{"formula": "hydroxylated MgO(111) surface with 13.1 bridging OH groups per nm²", "case": "surface O atom (bonded to H and 2 Mg, and to Mo of the adsorbate; donating 2 H bonds to O; 0.5 Å above the adsorbate-free surface's top heavy atom) beside intact adsorbed MoO2Cl2, coverage 1.09 per nm²", "xc": "r2SCAN on r2SCAN+rVV10 geometries", "remark": "a bond of the surface opens", "ground-state Bader charge of O [e]": -1.36, "final-state Bader charge of O, including the core-hole charge [e]": -0.89}
{"formula": "A-type lanthana", "case": "complex of hafnium incorporated on the lanthanum sublattice and strontium incorporated on the lanthanum sublattice, charge -2, on the O site with 4 La at 2.37 to 2.45 Å", "xc": "DFT (r2SCAN)", "q_Bader(O) for one atom 1.3 Å from the defect center [e]": -1.39, "q_Bader(O) for one atom 2.2 Å from the defect center [e]": -1.38, "q_Bader(O) for one atom 2.3 Å from the defect center [e]": -1.36, "q_Bader(La) for one atom 2.3 Å from the defect center [e]": 2.07, "q_Bader(O) for one atom 2.7 Å from the defect center [e]": -1.38, "q_Bader(La) for one atom 3.0 Å from the defect center [e]": 2.07}
{"formula": "dimerized Ge(100) (2×1) fully covered by OH/H pairs, one per dimer, with the OH groups in line along one side of the row", "case": "O atom (in O2; bonded to O, and to Ge of the surface; one of 2 alike) of reacted O2 (inserted into a surface Ge-Ge bond), coverage 0.78 per nm²", "xc": "r2SCAN on r2SCAN+rVV10 geometries", "remark": "other products may be lower; less sure, as electrons probably drifted into a level that the hole pulls down", "final-state Bader charge of O, including the core-hole charge [e]": -0.40, "screening electrons gained by the adsorbate with the core hole (Bader count, which overstates charge transfer)": 0.62}
{"formula": "hydroxyl-covered monoclinic HfO₂(1̄11) with OH densities of 2.3 nm⁻² (terminal) and 2.3 nm⁻² (bridging)", "case": "surface O atom (bonded to 2 Hf, and to Al of the adsorbate; 0.7 Å below the adsorbate-free surface's top heavy atom) beside the adsorbed product of the step O-H* + O-AlMe(OiPr)* → (O)2Al(OiPr)* + CH4 (earlier: AlMe2(OiPr) monomer binds at O-H and loses Me as CH4), coverage 0.76 per nm²", "xc": "r2SCAN on r2SCAN+rVV10 geometries", "remark": "the product may have lower forms", "ground-state Bader charge of O [e]": -1.42, "final-state Bader charge of O, including the core-hole charge [e]": -0.83}
{"formula": "bare TiN (100) substrate", "case": "O atom (bonded to S, and to Ti of the surface; one of 2 alike) of intact adsorbed SO2, coverage 0.86 per nm²", "xc": "r2SCAN on r2SCAN+rVV10 geometries", "ground-state Bader charge of O [e]": -1.22, "final-state Bader charge of O, including the core-hole charge [e]": -0.77, "screening electrons gained by the adsorbate with the core hole (Bader count, which overstates charge transfer)": 0.58}
{"formula": "OH/H-terminated GaAs(110) (one OH on each top-layer Ga, one H on each top-layer As)", "case": "surface O atom (bonded to Ga, and to Al of the adsorbate; 0.1 Å below the adsorbate-free surface's top heavy atom) beside the adsorbed product of the step O-H* + AlMe3 → O-AlMe2* + CH4, coverage 0.74 per nm²", "xc": "r2SCAN on r2SCAN+rVV10 geometries", "remark": "the surface is metastable, as it has a lower form; the product may have lower forms", "ground-state Bader charge of O [e]": -1.41, "final-state Bader charge of O, including the core-hole charge [e]": -0.84}
{"formula": "α-cristobalite SiO2(101) with 4.9 single silanols per nm²", "case": "O atom (in H2IO3Si; bonded to 2 O) of the adsorbed product of the step O-SiH2I* + O3 → O-SiHI(OOOH)* (earlier: SiH2I2 binds at O-H and loses I as HI), coverage 0.61 per nm²", "xc": "r2SCAN on r2SCAN+rVV10 geometries", "remark": "the product may have lower forms", "ground-state Bader charge of O [e]": -0.02}
{"formula": "hydroxylated monoclinic ZrO₂(001) surface (7.5 bridging OH/nm²)", "case": "surface O atom (bonded to H and 2 Zr, and to Zr of the adsorbate; level with the adsorbate-free surface's top heavy atom) beside the adsorbed product of the step O-H* + Zr(NEtMe)4 → O-Zr(NEtMe)3* + HNEtMe, coverage 0.93 per nm²", "xc": "r2SCAN on r2SCAN+rVV10 geometries", "remark": "the product may have lower forms", "ground-state Bader charge of O [e]": -1.33, "final-state Bader charge of O, including the core-hole charge [e]": -0.84}
{"formula": "ceria (CeO2)", "sg": "Fm-3m", "case": "Sc on Ce's site, charge -1", "xc": "DFT (r2SCAN)", "average Bader charge of 8 O atoms 2.3 Å from the defect center [e]": -1.22, "average Bader charge of 7 Ce atoms 3.8 Å from the defect center [e]": 2.38}
{"formula": "(0001)-oriented 4H-SiC with a single OH attached to every outermost silicon atom", "case": "surface O atom (bonded to Si, and to Si of the adsorbate; level with the adsorbate-free surface's top heavy atom) beside the adsorbed product of the step O-H* + SiH3(NiPr2) → O-SiH3* + HNiPr2, coverage 1.02 per nm²", "xc": "r2SCAN on r2SCAN+rVV10 geometries", "remark": "an idealized termination; the product may have lower forms", "ground-state Bader charge of O [e]": -1.65, "final-state Bader charge of O, including the core-hole charge [e]": -0.94}
{"formula": "c-indium(III) oxide", "case": "complex of gallium incorporated on the indium sublattice and hafnium incorporated on the indium sublattice, charge +1, on the In site with 6 O at 2.18 Å and the In site with 6 O at 2.13 to 2.23 Å", "xc": "DFT (r2SCAN)", "q_Bader(O) for one atom 3.1 Å from the defect center [e]": -1.29, "q_Bader(O) for one atom 3.6 Å from the defect center [e]": -1.28, "average Bader charge of 2 O atoms 3.7 Å from the defect center [e]": -1.30, "q_Bader(In) for one atom 3.8 Å from the defect center [e]": 1.93, "average Bader charge of 2 O atoms 3.9 Å from the defect center [e]": -1.31, "q_Bader(In) for one atom 3.9 Å from the defect center [e]": 1.95}
{"formula": "corundum (aluminum oxide)", "case": "interstitial platinum atom, charge +4, atom: O with 4 Al at 1.92 to 2.15 Å and 1 Pt at 1.98 Å, 2.0 Å from the defect", "xc": "DFT (r2SCAN)", "remark": "metastable, as the same atoms form a lower defect", "ground-state Bader charge of O [e]": -1.37, "change in O Bader charge relative to the perfect crystal [e]": 0.30}
{"formula": "am-InGaZnO₄ with a surface OH concentration of 6.9 per nm²", "case": "surface O atom (bonded to Ga, and to Hf of the adsorbate; 0.6 Å below the adsorbate-free surface's top heavy atom) beside the adsorbed product of the step O-H* + O-Hf(NMe2)3* → (O)2Hf(NMe2)2* + HNMe2 (earlier: Hf(NMe2)4 binds at O-H and loses NMe2 as HNMe2), coverage 0.86 per nm²", "xc": "r2SCAN on r2SCAN+rVV10 geometries", "remark": "one small patch, and a learned potential made the glass; the surface is metastable, as it has a lower form; the product may have lower forms", "ground-state Bader charge of O [e]": -1.25, "final-state Bader charge of O, including the core-hole charge [e]": -0.74}
{"formula": "monoclinic gallium(III) oxide", "case": "complex of hafnium incorporated on the gallium sublattice and nitrogen incorporated on the oxygen sublattice, charge 0, on the O site with 4 Ga at 1.87 to 2.07 Å and the Ga site with 6 O at 1.94 to 2.07 Å", "xc": "DFT (r2SCAN)", "q_Bader(O) for one atom 3.0 Å from the defect center [e]": -1.31, "average Bader charge of 4 O atoms 3.1 Å from the defect center [e]": -1.31, "average Bader charge of 2 O atoms 3.8 Å from the defect center [e]": -1.30, "q_Bader(O) for one atom 4.1 Å from the defect center [e]": -1.30}
{"formula": "argutite (germania)", "case": "complex of antimony incorporated on the germanium sublattice and an oxygen monovacancy, charge +1, atom: O with 2 Ge at 1.86 Å and 1 Sb at 2.03 Å, 2.0 Å from the defect", "xc": "DFT (r2SCAN)", "remark": "the vacancy's electrons may be shared out unevenly", "ground-state Bader charge of O [e]": -1.29, "change in O Bader charge relative to the perfect crystal [e]": 0.00}
{"formula": "zircon (ZrSiO₄)", "case": "complex of phosphorus incorporated on the silicon sublattice and phosphorus incorporated on the silicon sublattice, charge 0, atom: O with 1 P at 1.55 Å and 2 Zr at 2.21 to 2.37 Å, 1.5 Å from the defect", "xc": "DFT (r2SCAN)", "ground-state Bader charge of O [e]": -1.49, "change in O Bader charge relative to the perfect crystal [e]": -0.01}
{"formula": "Si(100)-(2×1), with one NH2 and one H on each dimer, and every NH2 on the same side of the row", "case": "O atom (in CH2O2; bonded to C, and to Si of the surface) of reacted HCOOH (inserted into a surface Si-Si bond), coverage 0.85 per nm²", "xc": "r2SCAN on r2SCAN+rVV10 geometries", "remark": "other products may be lower", "ground-state Bader charge of O [e]": -1.41, "final-state Bader charge of O, including the core-hole charge [e]": -0.82, "screening electrons gained by the adsorbate with the core hole (Bader count, which overstates charge transfer)": 0.33}
{"formula": "hydroxylated bixbyite Y₂O₃(111) surface with 3.1 bridging OH groups per nm²", "case": "surface O atom (bonded to Y, and to Ti of the adsorbate; 0.8 Å above the adsorbate-free surface's top heavy atom) beside the adsorbed product of the step O-H* + TiCl4 → O-TiCl3* + HCl, coverage 0.52 per nm²", "xc": "r2SCAN on r2SCAN+rVV10 geometries", "remark": "the product may have lower forms", "ground-state Bader charge of O [e]": -1.02, "final-state Bader charge of O, including the core-hole charge [e]": -0.64}
{"formula": "rhombohedral LAO", "case": "tin incorporated on the aluminum sublattice, charge -1", "xc": "DFT (r2SCAN)", "average Bader charge of 2 O atoms 4.5 Å from the defect center [e]": -1.53}
{"formula": "hydroxylated wurtzite ZnO(0001) (5.6 bridging OH/nm²)", "case": "surface O atom (bonded to H and Zn, and to Al of the adsorbate; donating an H bond to O; 0.6 Å above the adsorbate-free surface's top heavy atom; one of 2 alike) beside reacted AlCl3 (split into AlCl2 (on O and Zn) and Cl (on Zn)), coverage 0.92 per nm²", "xc": "r2SCAN on r2SCAN+rVV10 geometries", "remark": "the slab has an unscreened polarization field; other products may be lower", "ground-state Bader charge of O [e]": -1.48, "final-state Bader charge of O, including the core-hole charge [e]": -0.90, "full span of initial-state O 1s XPS shifts within the set of like atoms (highest − lowest) [eV]": 0.12}
{"formula": "pristine aluminum (111) substrate", "case": "O atom (bonded to 3 Al of the surface) of reacted CO2 (split into O (on Al) and CO (on Al)), coverage 0.91 per nm²", "xc": "r2SCAN on r2SCAN+rVV10 geometries", "remark": "other products may be lower", "ground-state Bader charge of O [e]": -1.76, "final-state Bader charge of O, including the core-hole charge [e]": -1.07, "screening electrons gained by the adsorbate with the core hole (Bader count, which overstates charge transfer)": 0.38}
{"formula": "pristine copper (111) substrate", "case": "O atom (bonded to C and Si, and to Cu of the surface; one of 2 alike) of intact adsorbed SiMe(OMe)3, coverage 1.14 per nm²", "xc": "r2SCAN on r2SCAN+rVV10 geometries", "ground-state Bader charge of O [e]": -1.38}
{"formula": "rutile TiO2", "sg": "P42/mnm", "case": "Al on Ti's site next to Mg on Ti's site, charge -3", "xc": "DFT (r2SCAN)", "average Bader charge of 2 O atoms 1.3 Å from the defect center [e]": -1.30, "average Bader charge of 2 O atoms 2.4 Å from the defect center [e]": -1.25, "average Bader charge of 2 O atoms 2.5 Å from the defect center [e]": -1.17, "average Bader charge of 2 Ti atoms 3.1 Å from the defect center [e]": 2.30, "average Bader charge of 2 O atoms 3.2 Å from the defect center [e]": -1.28, "average Bader charge of 2 O atoms 3.3 Å from the defect center [e]": -1.19}
{"formula": "2H-molybdenum disulphide", "sg": "P6₃/mmc, No. 194", "case": "complex of oxygen incorporated on the sulfur sublattice and titanium incorporated on the molybdenum sublattice, 2H polytype, at the measured lattice, charge 0, atom: O with 1 Ti at 2.00 Å and 2 Mo at 2.05 Å, part of the defect", "xc": "DFT (r2SCAN)", "ground-state Bader charge of O [e]": -1.07}
{"formula": "amorphous Al₂O₃ film with Mo(110) top and bottom electrodes and 6.2 × 10¹⁴ cm⁻² of extra oxygen", "case": "O atom (bonded to 3 Al at 1.75 to 1.94 Å; 2.4 Å from the defect's centre; 3.0 Å into the amorphous Al2O3 from the electrode's outer plane) at an O vacancy (1.2 Å outside the electrode's outer plane) in a stack", "xc": "DFT (r2SCAN)", "remark": "one small model of the interface; the stack has a lower, rebuilt form", "ground-state Bader charge of O [e]": -1.72, "screening charge (electrons gained) on the core-hole atom in bands within roughly 1 eV of EF": -0.01}
{"formula": "am-Ta₂O₅ with a surface OH concentration of 4.7 per nm²", "case": "O atom (in C3H7AlO; bonded to C and Al) of the adsorbed product of the step O-H* + O-AlMe(OiPr)* → (O)2Al(OiPr)* + CH4 (earlier: AlMe2(OiPr) monomer binds at O-H and loses Me as CH4), coverage 0.79 per nm²", "xc": "r2SCAN on r2SCAN+rVV10 geometries", "remark": "one small patch, and a learned potential made the glass; the surface is metastable, as it has a lower form; the product may have lower forms", "ground-state Bader charge of O [e]": -1.41, "final-state Bader charge of O, including the core-hole charge [e]": -0.77, "screening electrons gained by the adsorbate with the core hole (Bader count, which overstates charge transfer)": 0.13}
{"formula": "clean C54-TiSi₂(001) slab", "case": "O atom (bonded to 2 Si and Ti of the surface) of reacted Mo(CO)6 (split into C6MoO5 (on Si and Ti) and O (on Si and Ti)), coverage 0.64 per nm²", "xc": "r2SCAN on r2SCAN+rVV10 geometries", "remark": "the thin slab distorts; the surface is metastable, as it has a lower form; other products may be lower", "ground-state Bader charge of O [e]": -1.63, "final-state Bader charge of O, including the core-hole charge [e]": -1.02, "screening electrons gained by the adsorbate with the core hole (Bader count, which overstates charge transfer)": 0.43}
{"formula": "MIM structure with a monoclinic ZrO₂(010) dielectric, TiN(001) electrodes and 5.5 × 10¹⁴ cm⁻² of excess O", "case": "O atom (bonded to 2 Zr at 1.98 to 2.39 Å and 1 Ti at 1.99 Å; 2.7 Å from the defect's centre; 2.1 Å into the monoclinic ZrO2(010) from the electrode's outer plane) at Cl on N's site (in the electrode's outer plane) in a stack", "xc": "DFT (r2SCAN)", "remark": "one small model of the interface", "ground-state Bader charge of O [e]": -1.23, "screening charge (electrons gained) on the core-hole atom in bands within roughly 1 eV of EF": 0.00}
{"formula": "hafnon (hafnium orthosilicate)", "case": "complex of aluminum incorporated on the silicon sublattice and fluorine incorporated on the oxygen sublattice, charge 0", "xc": "DFT (r2SCAN)", "q_Bader(O) for one atom 3.2 Å from the defect center [e]": -1.49, "q_Bader(Hf) for one atom 3.5 Å from the defect center [e]": 2.73, "average Bader charge of 2 O atoms 3.7 Å from the defect center [e]": -1.48, "average Bader charge of 2 Hf atoms 3.9 Å from the defect center [e]": 2.73, "q_Bader(O) for one atom 4.1 Å from the defect center [e]": -1.48, "q_Bader(O) for one atom 4.9 Å from the defect center [e]": -1.47}